Q: What does rev-vdW-DF2 give for a bilayer of α-In2Se3 (fourfold side down) in AbBcA BaAcB stacking (sites lettered from the bottom, anions in capitals) (remark: not checked against measurements; rough, as the gap is nearly or fully closed; a layer's own planes slip at some shifts, so it may keep its form only by symmetry)?
A: The potential step (top vacuum minus bottom vacuum) is -1884.5 mV, the rigid-layer shear mode frequency is 12.5 cm^-1 and the rigid-layer LBM frequency is 21.9 cm^-1.

Task: estimate the HSE06-D3(BJ) on r²SCAN+rVV10 geometries result for a parallel bilayer of MgCl2 on H-MoTe2 in AbA BcA stacking (sites lettered from the bottom, anions in capitals, strained to a common lattice) (remark: not checked against measurements).
Answer: potential step (top vacuum minus bottom vacuum) 142.8 mV

Task: estimate the HSE06-D3(BJ) on r²SCAN+rVV10 geometries result for an antiparallel bilayer of CdI2-type CaCl2 on InSe midway between AbbA BaC and AbbA CbA stacking (sites lettered from the bottom, anions in capitals, strained to a common lattice) (remark: not checked against measurements).
Answer: potential step (top vacuum minus bottom vacuum) 67.2 mV

Task: estimate the HSE06-D3(BJ) on r²SCAN+rVV10 geometries result for a bilayer of H-MoSTe (Te-Mo-S from the bottom) on WSe2 in AbA CaC stacking (sites lettered from the bottom, anions in capitals, strained to a common lattice) (remark: not checked against measurements).
Answer: potential step (top vacuum minus bottom vacuum) -1502.6 mV

Q: What does HSE06-D3(BJ) on r²SCAN+rVV10 geometries give for a 5-layer stack of WS2 in AbA BcB AbA BaB CbC stacking (sites labeled bottom to top, uppercase for anions and lowercase for cations) (remark: not checked against measurements)?
A: The potential step (top vacuum minus bottom vacuum) is 49.5 mV and the vertical electric polarisation P_2D (upwards taken as positive) is 0.438 pC/m.

Task: estimate the HSE06-D3(BJ) on r²SCAN+rVV10 geometries result for a 0°-aligned WSe$_{2}$/WSe$_{2}$ bilayer (bottom layer AbA, top layer BcB) (1 GPa out-of-plane compression, bottom-to-top site notation, anions capitalized) (remark: not checked against measurements).
Answer: potential step (top vacuum minus bottom vacuum) -58.7 mV

Task: estimate the HSE06-D3(BJ) on r²SCAN+rVV10 geometries result for a parallel-stacked SnS$_{2}$ (top)/ZrS$_{2}$ (bottom) bilayer in the AbC BcA configuration (atomic planes listed from the bottom, A/B/C for anions, layers strained to share one in-plane unit cell) (remark: not checked against measurements).
Answer: potential step (top vacuum minus bottom vacuum) -40.6 mV

Task: estimate the HSE06-D3(BJ) on r²SCAN+rVV10 geometries result for the SnSe$_{2}$ (top)/ZrSe$_{2}$ (bottom) bilayer with antiparallel alignment and AbC BaC stacking (atomic planes listed from the bottom, A/B/C for anions, layers strained to share one in-plane unit cell) (remark: not checked against measurements).
Answer: potential step (top vacuum minus bottom vacuum) -47.3 mV

Q: What does rev-vdW-DF2 give for a parallel bilayer of MoSe2 in AbA BcB stacking (at -2% biaxial strain, sites lettered from the bottom, anions in capitals) (remark: not checked against measurements)?
A: The potential step (top vacuum minus bottom vacuum) is -46.6 mV, the rigid-layer shear mode frequency is 17.3 cm^-1, the rigid-layer LBM frequency is 29.1 cm^-1, the VB splitting at K (top two bands) is 51 meV and the average electrostatic potential at the top-layer atoms relative to the bottom-layer atoms is -43.6 mV.

Task: estimate the optB86b-vdW result for a bilayer of H-MoSTe (S-Mo-Te from the bottom) on MoSe2 in AbA AcA stacking (sites lettered from the bottom, anions in capitals, strained to a common lattice) (remark: not checked against measurements).
Answer: potential step (top vacuum minus bottom vacuum) 1391.3 mV

Q: What does optB86b-vdW give for an antiparallel bilayer of PtS2 on H-MoTe2 midway between AbA BaC and AbA CbA stacking (atomic planes listed from the bottom, A/B/C for anions, layers strained to share one in-plane unit cell) (remark: not checked against measurements)?
A: The potential step (top vacuum minus bottom vacuum) is -311.7 mV.

Task: estimate the rev-vdW-DF2 result for monolayer MoSSe (Se-Mo-S from bottom to top) on monolayer WSe$_{2}$ with AbA BcB stacking (atomic planes listed from the bottom, A/B/C for anions, layers strained to share one in-plane unit cell) (remark: not checked against measurements).
Answer: potential step (top vacuum minus bottom vacuum) -822.8 mV, rigid-layer shear mode frequency 17.1 cm^-1 and rigid-layer LBM frequency 29.0 cm^-1